Calculated properties

compound & symmetry & theory & computed minimum direct band gap [eV] & crystal density [g/cm^3] & formation energy ΔE_cp relative to the most competing phases [meV/atom] \\
\hline
LuO(OH) & R-3m & r2SCANh & 5.41 & 7.81 & 37 \\